DFT results

Formula & Case & Theory & R(As-As) in the transition-state geometry, new bond [Å] & d(H–As) at the TS (bond formed) [Å] & R(As-H) in the transition-state geometry, bond broken [Å] & νi(TS), lower bound [cm^-1] \\
\hline
bare (111)B face of GaAs reconstructed with 2×2 periodicity & reaction AsH2C(CH3)3(g) → AsHC(CH3)3* + H* (dissociative adsorption) at two atoms of one trimer (bare As and bare As), 1.66 nm² cell & r²SCAN+rVV10 & 3.04 & 2.30 & 1.59 & 111 \\